First-principles data

r2SCAN+rVV10 and r2SCAN run on copper scandium telluride CuScTe₂ (R3m, rhombohedral) (remark: signs depend on the cell's orientation) finished: piezo constant e15 = 0.19 C m⁻², piezo constant e22 = -0.31 C m⁻², piezo constant e31 = 0.17 C m⁻², piezo constant e33 = 0.03 C m⁻²
DFT-r2SCAN run on ordered ZnSe₀.₈S₀.₂ (P3m1, trigonal) (remark: signs depend on the cell's orientation) finished: piezo constant e15 = 0.05 C m⁻², piezo constant e22 = -0.03 C m⁻², piezo constant e31 = 0.07 C m⁻², piezo constant e33 = -0.06 C m⁻²
DFT-r2SCAN run on ScYSi₂O₇ (C2, monoclinic) (remark: signs depend on the cell's orientation) finished: piezo constant e14 = -0.33 C m⁻², piezo constant e16 = -0.21 C m⁻², piezo constant e21 = 0.08 C m⁻², piezo constant e22 = 0.33 C m⁻², piezo constant e23 = 0.38 C m⁻², piezo constant e25 = -0.14 C m⁻²
DFT-r2SCAN run on SbP₃O₉ (Cc, monoclinic) (remark: signs depend on the cell's orientation) finished: piezo constant e11 = 0.39 C m⁻², piezo constant e12 = 0.57 C m⁻², piezo constant e13 = 0.49 C m⁻², piezo constant e15 = -0.37 C m⁻², piezo constant e24 = 0.09 C m⁻², piezo constant e26 = 0.09 C m⁻²
DFT-r2SCAN run on zinc cyanamide (ZnCN₂) (I4̄2d, tetragonal) (remark: signs depend on the cell's orientation) finished: piezo constant e14 = -0.14 C m⁻², piezo constant e36 = -0.33 C m⁻²
DFT-r2SCAN run on CaAsP (C2, monoclinic) (remark: signs depend on the cell's orientation) finished: piezo constant e34 = -0.01 C m⁻², piezo constant e36 = -0.16 C m⁻²
DFT-r2SCAN run on SnZn₂SiN₄ (Pmn2₁, orthorhombic) (remark: signs depend on the cell's orientation) finished: piezo constant e15 = -0.36 C m⁻², piezo constant e24 = -0.39 C m⁻², piezo constant e31 = -0.54 C m⁻², piezo constant e32 = -0.51 C m⁻², piezo constant e33 = 0.88 C m⁻²
DFT-r2SCAN run on RhSbTe (P2₁3, cubic) (remark: signs depend on the cell's orientation) finished: piezo constant e14 = 0.19 C m⁻²
DFT-r2SCAN run on SrGeO3 (P212121) (remark: signs depend on the cell's orientation) finished: piezo constant e14 = -0.08 C m⁻², piezo constant e25 = -0.03 C m⁻², piezo constant e36 = -0.17 C m⁻²
DFT-r2SCAN run on Sr₂As₆O₁₁ (P1, triclinic) (remark: signs depend on the cell's orientation) finished: piezo constant e31 = 0.01 C m⁻², piezo constant e32 = -0.33 C m⁻², piezo constant e33 = -0.01 C m⁻², piezo constant e34 = -0.03 C m⁻², piezo constant e35 = 0.00 C m⁻², piezo constant e36 = 0.12 C m⁻²
r2SCAN+U and HSE06 run on strontium manganese oxide Sr₆Mn₅O₁₅ (R32, rhombohedral) (remark: signs depend on the cell's orientation) finished: piezo constant e11 = -0.18 C m⁻², piezo constant e14 = -0.06 C m⁻²
DFT-r2SCAN run on InMg₂SbN₄ (Pmn2₁, orthorhombic) (remark: signs depend on the cell's orientation) finished: piezo constant e15 = 0.40 C m⁻², piezo constant e24 = 0.36 C m⁻², piezo constant e31 = 0.52 C m⁻², piezo constant e32 = 0.60 C m⁻², piezo constant e33 = -1.24 C m⁻²
DFT-r2SCAN run on BeSiAsP (Cc, monoclinic) (remark: signs depend on the cell's orientation) finished: piezo constant e31 = 0.15 C m⁻², piezo constant e32 = -0.15 C m⁻², piezo constant e33 = 0.00 C m⁻², piezo constant e35 = -0.01 C m⁻²
r2SCAN and HSE06 run on RuMgLaSrO₆ (Pc, monoclinic) (remark: signs depend on the cell's orientation) finished: piezo constant e11 = -0.18 C m⁻², piezo constant e12 = -0.06 C m⁻², piezo constant e13 = -0.02 C m⁻², piezo constant e15 = -0.23 C m⁻², piezo constant e24 = 0.18 C m⁻², piezo constant e26 = -0.08 C m⁻²
r2SCAN+rVV10 and r2SCAN run on CdS (P63mc) (remark: signs depend on the cell's orientation) finished: piezo constant e15 = -0.21 C m⁻², piezo constant e31 = -0.22 C m⁻², piezo constant e33 = 0.43 C m⁻²
DFT-r2SCAN run on half-Heusler SnIrNb (remark: signs depend on the cell's orientation) finished: piezo constant e14 = -1.00 C m⁻²
r2SCAN+rVV10 and r2SCAN run on Ag3VSe3S (R3m) (remark: signs depend on the cell's orientation) finished: piezo constant e15 = 0.05 C m⁻², piezo constant e22 = 0.08 C m⁻², piezo constant e31 = 0.07 C m⁻², piezo constant e33 = -0.10 C m⁻²
DFT-r2SCAN run on huntite (CaMg₃C₄O₁₂) (remark: signs depend on the cell's orientation) finished: piezo constant e11 = 0.41 C m⁻², piezo constant e14 = -0.16 C m⁻²
r2SCAN+U and HSE06 run on CuFeAlO4 (P21) (remark: signs depend on the cell's orientation) finished: piezo constant e14 = -0.10 C m⁻², piezo constant e16 = 0.00 C m⁻², piezo constant e21 = 0.01 C m⁻², piezo constant e22 = -0.02 C m⁻², piezo constant e23 = -0.16 C m⁻², piezo constant e25 = -0.10 C m⁻²
r2SCAN+U and HSE06 run on low-temperature 2H-barium manganite (remark: signs depend on the cell's orientation) finished: piezo constant e15 = -0.03 C m⁻², piezo constant e31 = -0.42 C m⁻², piezo constant e33 = -1.54 C m⁻²
DFT-r2SCAN run on barium titanium oxide Ba₄Ti₁₁O₂₆ (P1, triclinic) (remark: signs depend on the cell's orientation) finished: piezo constant e21 = -0.72 C m⁻², piezo constant e22 = 0.08 C m⁻², piezo constant e23 = -0.05 C m⁻², piezo constant e24 = -0.30 C m⁻², piezo constant e25 = -0.01 C m⁻², piezo constant e26 = -0.02 C m⁻²
DFT-r2SCAN run on bismuth magnesium hafnium oxide Bi₂MgHfO₆ (R3, rhombohedral) (remark: signs depend on the cell's orientation) finished: piezo constant e11 = -0.43 C m⁻², piezo constant e14 = 0.28 C m⁻², piezo constant e15 = 2.95 C m⁻², piezo constant e22 = 1.90 C m⁻², piezo constant e31 = 2.85 C m⁻², piezo constant e33 = 2.66 C m⁻²
DFT-r2SCAN run on ordered Mg₀.₂₅Zn₀.₇₅S (Pm, monoclinic) (remark: signs depend on the cell's orientation) finished: piezo constant e31 = 0.00 C m⁻², piezo constant e32 = 0.07 C m⁻², piezo constant e33 = -0.08 C m⁻², piezo constant e35 = 0.15 C m⁻²
DFT-r2SCAN run on PZT 50/50 (Pb₂ZrTiO₆) (Cm, monoclinic) (remark: signs depend on the cell's orientation) finished: piezo constant e31 = 3.86 C m⁻², piezo constant e32 = -1.30 C m⁻², piezo constant e33 = -6.59 C m⁻², piezo constant e35 = 3.77 C m⁻²
DFT-r2SCAN run on Al₂Zn₃SeS₅ (R3, rhombohedral) (remark: signs depend on the cell's orientation) finished: piezo constant e11 = 0.01 C m⁻², piezo constant e14 = 0.02 C m⁻², piezo constant e15 = -0.13 C m⁻², piezo constant e22 = -0.01 C m⁻², piezo constant e31 = -0.09 C m⁻², piezo constant e33 = 0.15 C m⁻²
DFT-r2SCAN run on Bi3(Se2O5)(SeO3)3F (P21) (remark: signs depend on the cell's orientation) finished: piezo constant e34 = -0.11 C m⁻², piezo constant e36 = 0.05 C m⁻²
r2SCAN+rVV10 and HSE06 run on NbP₂S₆ (P1, triclinic) (remark: signs depend on the cell's orientation) finished: piezo constant e31 = 0.00 C m⁻², piezo constant e32 = 0.01 C m⁻², piezo constant e33 = 0.01 C m⁻², piezo constant e34 = 0.02 C m⁻², piezo constant e35 = 0.00 C m⁻², piezo constant e36 = -0.08 C m⁻²
DFT-r2SCAN run on titanium nickel bismuth antimonide Ti₃Ni₄Bi₂Sb₂ (I4̄2m, tetragonal) (remark: signs depend on the cell's orientation) finished: piezo constant e14 = -0.46 C m⁻², piezo constant e36 = -0.49 C m⁻²
DFT-r2SCAN run on MgTiNi2Sb2 (I-42d) (remark: signs depend on the cell's orientation) finished: piezo constant e14 = -0.16 C m⁻², piezo constant e36 = -0.14 C m⁻²
DFT-r2SCAN run on FeSi-type ruthenium monosilicide (remark: signs depend on the cell's orientation) finished: piezo constant e14 = -1.27 C m⁻²
r2SCAN+rVV10 and r2SCAN run on SbSeS₅ (P1, triclinic) (remark: signs depend on the cell's orientation) finished: piezo constant e21 = -0.08 C m⁻², piezo constant e22 = -0.13 C m⁻², piezo constant e23 = -0.14 C m⁻², piezo constant e24 = -0.09 C m⁻², piezo constant e25 = 0.05 C m⁻², piezo constant e26 = 0.03 C m⁻²
DFT-r2SCAN run on Zr₂ON₂ (P1, triclinic) (remark: signs depend on the cell's orientation) finished: piezo constant e31 = -0.10 C m⁻², piezo constant e32 = 0.05 C m⁻², piezo constant e33 = -0.05 C m⁻², piezo constant e34 = 0.09 C m⁻², piezo constant e35 = 0.07 C m⁻², piezo constant e36 = 0.02 C m⁻²